First-principles data

Calculations on the reaction NH3(g) → NH2* + H* (dissociative adsorption; NH2 goes to the Ga atom and H to the N atom) at two bonded surface atoms (bare Ga and bare N) on clean GaN:Mg (10-10) (one Mg on the closest like outermost-layer site not bonded to the site of interest) (A = 1.32 nm² per surface cell) with r2SCAN+rVV10 yield a zero-point correction to the transition-state energy (relative to the separated reactants) of -0.03 eV and a zero-point correction to the reaction energy (from the separated reactants to the product) of 0.10 eV.
With ωB97M-V//ωB97X-D3(BJ), we obtain for the gas-phase reaction of RhF6 with (CH3)3CNH2 to form Rh((CH3)3CNH)F5 by proton transfer and HF elimination (remark: this method missed its lab check on transition metals' reaction enthalpies; a species has a lower, rearranged form; a species is a high-lying quartet, not what would really form) a reaction enthalpy at 298 K of -232.5 kJ/mol, a Gibbs energy of reaction at 100 °C and 1 bar of -231.3 kJ/mol, a Gibbs energy of reaction at 200 °C and 1 bar of -230.5 kJ/mol, a Gibbs energy of reaction at 300 °C and 1 bar of -229.8 kJ/mol and a Gibbs energy of reaction at 400 °C and 1 bar of -229.2 kJ/mol.
With RPBE ΔSCF on r2SCAN+rVV10 geometries, we obtain for a surface Ni atom (bonded to 4 Si, and to Cl and W of the adsorbate; 0.2 Å above the adsorbate-free surface's top heavy atom) beside intact adsorbed WCl5 on clean NiSi(010) (Pnma setting, b the shortest axis) (adsorption density 0.89 nm⁻²) (remark: its lab check passed, but had no case like this; the thin slab distorts; the surface is metastable, as it has a lower form; its calibration, in a metal, may not carry over; at best metastable, as a reacted form is lower) a core-level Ni 2p3/2 binding energy (from the Fermi level, calibrated to one measured line) of 852.91 eV.
With transition-state theory with Eckart tunneling on PBE0-D3(BJ)//ωB97X-D3(BJ), we obtain for the gas-phase abstraction Ni(Me-amd)2 + OH → Ni(CH3NC(CH2)NCH3)(Me-amd) + H2O (Me-amd: N,N'-dimethylacetamidinate) (remark: not checked against measurements; overstated, as the saddle lies below the reactants) a log10 of the rate constant in cm³ molecule⁻¹ s⁻¹ (100 °C, high-pressure limit) of -9.3, a log10 of the rate constant in cm³ molecule⁻¹ s⁻¹ (200 °C, high-pressure limit) of -9.2, a log10 of the rate constant in cm³ molecule⁻¹ s⁻¹ (300 °C, high-pressure limit) of -9.2 and a log10 of the rate constant in cm³ molecule⁻¹ s⁻¹ (400 °C, high-pressure limit) of -9.4.
With PBE0-D3(BJ)/SMD//B3LYP-D4, we obtain for the aqueous cleavage of the Al-O bond of Al(OH)2(H2O)-OSi(OH)3 (a cluster model of a silicate of Al) by water (helped by NH3) (3 further explicit waters, etchant at 1 mol/L, hydrolysis) (remark: this method missed its lab check; the change with temperature is unreliable; the metal has fewer neighbors than in many solids, so may react far more easily than its film; the metal may hold too few waters; ωB97M-V's barriers on metals are below measured ones; forms with a further bridge, which can be much lower, were left out) a log10 of the Eyring rate per bond in s⁻¹ (80 °C, 1 mol/L of etchant) of 1.9.
With r2SCAN+rVV10 on rescaled rev-vdW-DF2 geometries, we obtain for upward diffusion of subsurface phosphorus at the Si/Ti-terminated (210) facet of TiSi (axes b < c < a, 1.0 P atoms/nm², from its most stable site 2.15 to 4.3 Å deep to that up to 2.15 Å deep) (remark: not checked against measurements; metastable, as a structure with a displaced host atom lies over 1 eV lower; the saddle leads to a state with a displaced host atom; not the effective barrier, as the route passes a lower minimum that would trap the atom) an energy of the saddle point relative to the starting site (without zero-point energy) of 0.90 eV.
Calculations on the transition state for gas-phase ligand exchange between AlH(CH3)2 and GeH4 to give AlH2(CH3) and GeH3CH3 (on the singlet potential energy surface) with ωB97X-D3(BJ) yield a magnitude of the imaginary frequency of 393 cm-1, a Al-Ge distance (additional bond between the two reactants) of 2.70 Å, a Al-Ge Mayer bond order (additional bond between the two reactants) of 0.30 and a total Hirshfeld charge on the first reactant's atoms of -0.04 e.
With optB88-vdW//rev-vdW-DF2, we obtain for the reaction SiH3CH3* → CH3* + SiH3* on Si-terminated tetragonal MoSi2(112) precovered with 3.6 (Cp) per nm² (in-plane cell area 1.65 nm²) (remark: the same calculation in rev-vdW-DF2 missed its lab check on clean surfaces' barriers; the barrier may be too high, as the path starts above the reactants' lowest state; the layer rearranges into a higher form than its reference, and a lower one may exist; the search may have missed a lower arrangement of the layer; the clean surface was searched harder than the layer; the clean surface's cell may differ in width; it binds differently on the clean surface) an energy of the transition state less that on the clean surface, both relative to the gas of 1.32 eV.
Calculations on F_1 on clean RuAl(110) with r2SCAN+rVV10 (remark: this method missed its lab check on barriers; the program warned about an electronic state; the slab's magnetism may be an artefact) yield a hopping diffusion barrier in the second easiest direction of 0.611 eV.
Calculations on an O atom (bonded to 3 Hf at 2.04 to 2.16 Å; 5.1 Å from the defect's centre; 5.8 Å into the amorphous HfO2 from the other interface) at an O vacancy (charge -2; spin moment 2 μB; 5.1 Å into the amorphous HfO2 from the interface) in a stack of a-HfO2/a-Al2O3 stack with PBEsol ΔSCF on HSE06 geometries (remark: atoms' shifts narrowly missed their lab check; one small model of the interface; includes a wider rearrangement of the stack) yield an initial-state part of the O 1s shift (relative to the same atom without the defect) of -0.27 eV and a final-state (screening) part of the O 1s shift (relative to the same atom without the defect) of -0.04 eV.
Calculations on the outer-site Cl_S defect in freestanding single-layer TiS3 with dielectric-dependent range-separated hybrid r2SCAN (remark: depends on the cell's size; such values missed their lab check) yield a transition level above valence band (0/-1) of 0.80 eV, a transition level below conduction band (0/-1) of 0.70 eV and a transition level relative to the vacuum level (0/-1) of -5.22 eV.
Calculations on an aluminum–iron defect pair (Al_Si–Fe_i) in Si (charge +1, Cs symmetry, atom: the defect's Al, with 4 Si and 1 Fe as neighbours) with PBEsol at r2SCAN's lattice yield a single-atom (Einstein) wavenumber (stiffest axis, with all other atoms held, 64-site cell, one k-point) of 396 cm-1.